rutile TiO2 (#136)
functional: PBEsol, of the electrons alone, at long wavelengths
refractive index: 2.808
birefringence: 0.253
measured: refractive index = 2.903 (rutile, at 589 nm, higher of two principal indices), size of the birefringence = 0.287 (rutile, mean value)

AgSbP2Se6 (#148)
functional: r²SCAN, of the electrons alone, at long wavelengths
refractive index: 2.945
birefringence: 0.917

ZrInCl4F (#12)
functional: r²SCAN, of the electrons alone, at long wavelengths
refractive index: 1.961
birefringence: 0.249

KTlSe (P4/nmm)
functional: r²SCAN, of the electrons alone, at long wavelengths
refractive index: 2.419
birefringence: 0.022

HgNaPO4 (#63)
functional: r²SCAN, of the electrons alone, at long wavelengths
refractive index: 1.832
birefringence: 0.286

defect chalcopyrite CdAl2Se4 (I-4)
functional: r²SCAN, of the electrons alone, at long wavelengths
refractive index: 2.352
birefringence: 0.023

LiAsF6 (#148)
functional: r²SCAN, of the electrons alone, at long wavelengths
refractive index: 1.411
birefringence: 0.000

Sr7Cl2F12 (#174)
functional: r²SCAN, of the electrons alone, at long wavelengths
refractive index: 1.568
birefringence: 0.005